First-principles data

| Formula | Symmetry | Case | Functional | Remark | Result |
|---|---|---|---|---|---|
| Ni2Al3 | P-3m1 | neutral Ni vacancy, rich limits set by the pure elements or spontaneous vacancies, ignoring other compounds | RPBE on r2SCAN geometries | not checked against measurements | Ni-rich formation energy 1.93 eV; Al-rich formation energy 0.44 eV |
| gallium vacancy near the heterointerface of pseudomorphic Al0.5Ga0.5N grown on GaN(0001) | - | 3.6 Å into GaN from interface 1, Ga-face (0001) GaN against Al0.5Ga0.5N, site bonded to 4 N, E_F at the GaN VBM, μ_Ga from α-Ga | HISS | one site in one model; a hybrid's energy for a metal is a doubtful reference; not checked against measurements | formation energy for a defect charge of 0 7.96 eV; formation energy for a defect charge of -1 9.77 eV; formation energy for a defect charge of -2 12.04 eV; formation energy for a defect charge of -3 14.74 eV |
| V_O near the a-SiO2/β-Ga2O3(-201) interface | - | 5.8 Å into the amorphous SiO2 from interface 2, at a site bonded to 2 Si, Fermi level at the VBM of β-Ga2O3, against O2 molecules | HISS | one site in one model; not checked against measurements | formation energy for a defect charge of 0 6.45 eV |
| interstitial O near the a-Al2O3/a-InGaZnO4 interface | - | 4.1 Å into the amorphous InGaZnO4 from interface 2, bonded to 1 Ga + 1 O + 1 Zn at charge 0, bonded to 1 Al + 2 In + 1 Zn at charge -2, Fermi level at the VBM of amorphous InGaZnO4, against O2 molecules | HSE06 | one site in one model; includes a wider rearrangement of the stack; not converged with the cell's size; its depth differs with its charge; not checked against measurements | formation energy for a defect charge of -2 3.97 eV |
| SiH2Cl adsorbed on Si-terminated Mo3Si(110) precovered with 3.7 N(CH3)2 per nm² | - | 1.35 nm² cell | optB88-vdW//rev-vdW-DF2 | the same calculation in rev-vdW-DF2 missed its lab check on clean surfaces; the layer rearranges into a higher form than its reference, and a lower one may exist; the search may have missed a lower arrangement of the layer | reaction energy to form it from the gases SiH4, HCl and H2 -1.74 eV; change in adsorption energy relative to the clean surface (positive = weaker binding) 0.19 eV |
| interstitial O close to the a-Al2O3/(-201)-oriented β-Ga2O3 interface | - | 4.2 Å into the β-Ga2O3 from interface 1, bonded to 2 O at charge +2, bonded to 3 Ga at charge -2, Fermi level at the VBM of β-Ga2O3, against O2 molecules | HISS | one site in one model; its depth differs with its charge; not checked against measurements | formation energy for a defect charge of +1 0.22 eV |
| O interstitial near the SiO2/4H-SiC(1-100) interface | - | 1.8 Å into the 4H-SiC from interface 2, bonded to 1 C + 1 Si at charge +2, bonded to 3 Si at charge -2, Fermi level at the VBM of 4H-SiC, against O2 molecules | HSE06 | one site in one model; not checked against measurements | formation energy for a defect charge of +2 -0.34 eV; formation energy for a defect charge of +1 -0.82 eV; formation energy for a defect charge of -2 5.79 eV |
| CH3CCHC(CH2)O on Al-terminated NiAl(100) | - | - | rev-vdW-DF2 | this method missed its lab check | reaction energy to form it from the gases CH4, H2O and H2 2.89 eV |
| Al(N(CH3)3) adsorbed on Rh(111) precovered with 9.9 AlCl per nm² | - | slab cell with a surface area of 1.01 nm² | rev-vdW-DF2 | this method missed its lab check on clean surfaces; the surface itself rearranges; the layer rearranges into a higher form than its reference, and a lower one may exist; an adsorbed state may be short-lived | ΔE_form (ref. Al(s), CH4(g), NH3(g), H2(g)) 2.09 eV; change in adsorption energy relative to the clean surface (positive = weaker binding) 2.20 eV |
| SiHCl2 adsorbed on Ru/Si-terminated CsCl-type RuSi(110) precovered with 7.2 Cl per nm² | - | 0.97 nm² cell | RPBE//rev-vdW-DF2 | the same calculation in rev-vdW-DF2 missed its lab check on clean surfaces; the layer rearranges into a higher form than its reference, and a lower one may exist; an adsorbed state may be short-lived | reaction energy to form it from the gases HCl, SiH4 and H2 -0.50 eV; change in adsorption energy relative to the clean surface (positive = weaker binding) 1.66 eV |
| Si3N4/GaN(1-100) interface with a nearby nitrogen vacancy | - | 1.3 Å from interface 2 on the amorphous Si3N4 side, site bound to 3 Si, Fermi energy at the GaN valence band edge, chemical potential from molecular N2 | HISS | one site in one model; not checked against measurements | formation energy for a defect charge of 0 3.80 eV |
| SiCl2I surface species on ScSi(010) with Sc and Si in the topmost layer (axis lengths c < a < b) | - | - | r2SCAN+rVV10//rev-vdW-DF2 | the same calculation in rev-vdW-DF2 missed its lab check | E_form using HCl, SiH4, HI and H2 gases as references -4.98 eV |